First-principles data

Crystal	Symmetry	System	Method	Remark	Result
O2Ti	P4_2/mnm	rutile-type structure, in tension along [001], other stresses relaxed	HSE06 on r2SCAN geometries	the same calculation in r2SCAN missed its lab check; in r2SCAN an instability sets in before the peak	ideal strength in tension, estimated at the strain where the r2SCAN stress peaks 52.7 GPa
CV	Fm-3m	in tension along [100], other stresses relaxed	DFT-PBEsol	the same calculation in r2SCAN missed its lab check; in r2SCAN an instability sets in before the peak	ideal strength in tension (first peak of the true stress vs. strain curve) 43.0 GPa
ZrN	Fm-3m	in tension along [210], other stresses relaxed	RPBE	the same calculation in r2SCAN missed its lab check	ideal strength in tension (first peak of the true stress vs. strain curve) 27.6 GPa
InAs	F-43m	under a constant hydrostatic pressure of 8 GPa, in tension along [111], other stresses relaxed, stress and strain counted from the hydrostatic state	HSE06 on r2SCAN geometries	not checked against measurements; a rough estimate, from a coarse k-mesh	ideal strength in tension, estimated at the strain where the r2SCAN stress peaks 21.2 GPa
Ru	P63/mmc	ordered alloy with Cr on 1 of 16 Ru sites, neutral Ru15Cr cell of symmetry P-6m2, in tension along [0001], other stresses relaxed	DFT-r2SCAN	not checked against measurements; earlier instabilities weren't tested; the pure host has one before its peak	ideal strength in tension (first peak of the true stress vs. strain curve) 37.0 GPa; critical engineering strain ε_c at peak tensile stress 12.5 %; solute-induced relative change in the host's ideal strength in tension -18.6 %
InP	F-43m	ordered Be-for-In substitution (1 per 8 In sites), neutral In7BeP8 cell of symmetry F-43m, in tension along [111], other stresses relaxed	DFT-PBEsol	not checked against measurements; earlier instabilities weren't tested	ideal strength in tension (first peak of the true stress vs. strain curve) 11.0 GPa; critical engineering strain ε_c at peak tensile stress 20 %; solute-induced relative change in the host's ideal strength in tension -12.0 %
Mo	Im-3m	ordered Ir-for-Mo substitution (1 per 16 Mo sites), neutral Mo15Ir cell of symmetry Pm-3m, in tension along [100], other stresses relaxed	DFT-r2SCAN	not checked against measurements; earlier instabilities weren't tested	ideal strength in tension (first peak of the true stress vs. strain curve) 25.3 GPa; critical engineering strain ε_c at peak tensile stress 12.5 %; solute-induced relative change in the host's ideal strength in tension -19.8 %
W	Im-3m	ordered Ni-for-W substitution (1 per 16 W sites), neutral W15Ni cell of symmetry Pm-3m, in tension along [100], other stresses relaxed	RPBE	not checked against measurements; earlier instabilities weren't tested	ideal strength in tension (first peak of the true stress vs. strain curve) 22.0 GPa; critical engineering strain ε_c at peak tensile stress 12.5 %; solute-induced relative change in the host's ideal strength in tension -19.8 %
SZn	F-43m	in tension along [111], other stresses relaxed	DFT-PBEsol	the same calculation in r2SCAN missed its lab check	ideal strength in tension (first peak of the true stress vs. strain curve) 13.3 GPa
Σ51 (117)[1-10] symmetric tilt grain boundary in fcc Cu	-	pulled along its normal at 0 K with the lateral lattice held, 48-site bicrystal 2.5 Å across at its narrowest with boundaries 12 Å apart, 450 eV cutoff	DFT-PBEsol	not checked against measurements; usually a few % past an instability	theoretical tensile strength (peak normal stress) 18.7 GPa